Calculated properties

Ga$_2$InTeSe$_2$ in P3m1, +2% (0001) biaxial strain
functional: rev-vdW-DF2
E$_{strain}$: 5.365 meV/atom
mean in-plane stress σ$_∥$ (positive = tensile): 1.512 GPa